Computed values

When Ba3As2O2Se6 (P-3m1) is calculated with LDA (remark: doubtful: it includes the strain energy of another functional's geometry), the heat of formation is -1.28 eV/atom.
When the (100) surface plane of monoclinic InAg<sub>5</sub>Au<sub>4</sub> (C2/m) (14.5 Å film) is calculated with WC (remark: doubtful: it includes the strain energy of another functional's geometry), the surface energy σ is 1.37 J m-2.
When pyrite-type GeN<sub>2</sub> is calculated with revTPSS (remark: doubtful: it includes the strain energy of another functional's geometry), the heat of formation is 0.19 eV/atom.
When a neutral Ag vacancy (V<sub>Ag</sub>) (site 2 of 4) in monoclinic Ag<sub>8</sub>MgSr<sub>3</sub> (Cm) (36-atom cell, from the pure elements) is calculated with HSE06 (remark: doubtful: it includes the strain energy of another functional's geometry), the defect formation energy is 0.78 eV.
We ran HSE06 on Al substituting for Si (Al<sub>Si</sub>) in monoclinic InNaSi<sub>2</sub>O<sub>6</sub> (C2/c) (1 in 8) and found that its substitutional energy is 2.60 eV.
We ran SOGGA11-X on Sb substituting for Ru (Sb<sub>Ru</sub>) in hexagonal Ru<sub>2</sub>Ba<sub>3</sub>NaO<sub>9</sub> (P6<sub>3</sub>/mmc) (1 in 4) (remark: not the ground state) and found that its M<sub>tot</sub> per cell is 7 μB and its max. atomic spin moment m<sub>s</sub> is 1.763 μB.
We ran rVV10 on a two-dimensional structure of orthorhombic NaH<sub>3</sub>O<sub>2</sub> (Pbca) (1 layer) and found that its calculated lowest direct band-gap energy E<sub>dir</sub> is 4.145 eV.
We ran r²SCAN on P substituting for S (P<sub>S</sub>) in monoclinic Pb<sub>7</sub>S<sub>2</sub>Se<sub>5</sub> (C2/m) (1 in 6) and found that its calculated largest spacing between adjacent energy levels near the Fermi level is 0.570 eV and its calculated energy gap between occupied and unoccupied states is 0.000 eV.
When GaCr<sub>2</sub>C MAX phase (P6<sub>3</sub>/mmc) is calculated with vdW-DF3-opt1, the DOS within ~0.4 eV of E<sub>F</sub> is 0.904 states/eV per atom.
We ran RS-DDH on Se substituting for O (Se<sub>O</sub>) (next to 2 Ge) in orthorhombic MnGdGe<sub>2</sub>O<sub>7</sub> (Cmme) (1 in 28) and found that its calculated energy gap between occupied and unoccupied states is 2.354 eV, its M<sub>tot</sub> per cell is 44 μB and its max. atomic spin moment m<sub>s</sub> is 6.929 μB.
When a (11-20) film of MgHgI2 (about 8 Å thick (on the ordered crystal's own axes)) is calculated with HSE06+D3(BJ), the electron affinity χ is 2.80 eV.
When the (0001) surface plane of trigonal SnPd<sub>2</sub>Se<sub>3</sub> (P-3m1) (5.0 Å film) is calculated with r²SCAN, the E<sub>vac</sub> − E<sub>F</sub> is 4.28 eV.
We ran PBEsol on a (010) film of FrLi2As (about 14 Å thick (on the ordered crystal's own axes)) and found that its electron affinity χ is 2.16 eV.
When neutral interstitial In (In<sub>i</sub>) in tetragonal ordered In<sub>2.5</sub>Ga<sub>0.5</sub>S<sub>4</sub> (I-4) (28-atom cell, from the pure elements) is calculated with PET-MAD-S 1.6 (machine-learned potential), the defect formation energy is 1.44 eV.
When tetragonal Mo<sub>2</sub>Ta (P4/mmm) is calculated with LDA, the DOS within ~0.4 eV of E<sub>F</sub> is 0.533 states/eV per atom.
We ran r2SCAN+SOC on a neutral Cu vacancy (V<sub>Cu</sub>) in monoclinic CuPtTe<sub>4</sub> (P2/m) (48-atom cell, from the pure elements) (remark: doubtful: it includes the strain energy of another functional's geometry) and found that its defect formation energy is 0.68 eV.
We ran rev-vdW-DF2 on the (100) surface of La2Ru2Al (Immm) (4.0 Å film) and found that its calculated band gap is 0.00 eV.
When monoclinic ordered YHf<sub>0.5</sub>Zr<sub>0.5</sub>N<sub>2</sub> (P2/m) is calculated with r²SCAN, the lattice parameter along the a axis is 5.738 angstrom, the lattice parameter b is 3.311 angstrom and the c lattice constant is 5.803 angstrom.
In the lab, Ho2O3 (Ia-3) shows a band gap of 5.3 eV. When trigonal Ho<sub>2</sub>O<sub>3</sub> (P-3m1) is calculated with HSE06 (remark: not the ground state), the calculated band gap is 5.64 eV.
We ran r2SCAN+SOC on Au6Cu5 (Immm) and found that its DOS within ~0.4 eV of E<sub>F</sub> is 0.289 states/eV per atom.
When triclinic Ag<sub>7</sub>Au<sub>3</sub> (P-1) is calculated with r²SCAN, the lattice parameter along the a axis is 4.141 angstrom, the lattice parameter b is 5.783 angstrom and the c lattice constant is 7.647 angstrom.
When Sr2Ca2Bi2S (I4/mmm) is calculated with PBEsol (remark: doubtful), the average electron effective mass is 0.22 mₑ.
When the (001) surface plane of orthorhombic TlO<sub>4</sub>Br (Pnma) (7.6 Å film) is calculated with LDA, the E<sub>vac</sub> − E<sub>VBM</sub> is 7.46 eV.
We ran r²SCAN on neutral interstitial K (K<sub>i</sub>) in monoclinic PbLi<sub>2</sub>K<sub>2</sub>O<sub>4</sub> (C2/m) (27-atom cell) and found that its largest displacement magnitude among host-lattice atoms is 0.628 angstrom.
When SnSiS2Te2 (P21) is calculated with MS0, the average electron effective mass is 0.98 mₑ.
We ran vdW-DF3-opt2 on the (010) surface plane of orthorhombic Na<sub>2</sub>KP (Pmmn) (6.4 Å film) and found that its calculated lowest direct band-gap energy E<sub>dir</sub> is 0.345 eV.
When Fe substituting for Pt (Fe<sub>Pt</sub>) (next to 3 Ca, 3 In, 1 La and 4 Pt) in hexagonal In<sub>2</sub>Pt<sub>4</sub>LaCa (P-6m2) (1 in 16) is calculated with rev-vdW-DF2 (remark: doubtful), the M<sub>tot</sub> per cell is 1.926 μB.
When a neutral Ni vacancy (V<sub>Ni</sub>) (next to 6 Fe and 6 Ni) in rhombohedral Ni<sub>4</sub>PtFe<sub>3</sub> (R-3m) (32-atom cell) is calculated with r2SCAN+rVV10 (remark: doubtful), the M<sub>tot</sub> per cell is 48.33 μB.
We ran r²SCAN on trigonal RhNa<sub>2</sub>F<sub>6</sub> (P-31m) and found that its lattice parameter along the a axis is 5.395 angstrom and its c lattice constant is 4.606 angstrom.
When the (001) surface plane of tetragonal Al<sub>8</sub>Ti (I4/mmm) (5.8 Å film) is calculated with PBEsol, the E<sub>vac</sub> − E<sub>F</sub> is 4.31 eV.
We ran PBEsol on the (001) surface plane of monoclinic Li<sub>4</sub>SeO<sub>5</sub> (C2/c) (11.6 Å film) and found that its E<sub>vac</sub> − E<sub>VBM</sub> is 5.44 eV.
When Lu substituting for Ir in Nb3Ir (Pm-3n) (25% Lu) is calculated with PBEsol, the DOS within ~0.4 eV of E<sub>F</sub> is 0.876 states/eV per atom.